At the r2SCAN molecular dynamics level, the recoil ejection of Cl from the surface of initially bare Cu(110), then modified (added Cl: 11.2 per nm²) (kick along the outward normal to the Cl atom, which has 2 Cl-Cu bonds to the surface and is outermost, 0.72 nm² cell at 0 K, one trajectory after a recoil of 4.817 eV) shows an upward displacement of the Cl atom at 10.17 fs of 0.51 Å, an upward displacement of the Cl atom at 21.81 fs of 1.04 Å, an upward displacement of the Cl atom at 34.98 fs of 1.57 Å, an upward displacement of the Cl atom at 49.89 fs of 2.08 Å, an upward displacement of the Cl atom at 66.52 fs of 2.58 Å and an upward displacement of the Cl atom at 84.66 fs of 3.06 Å.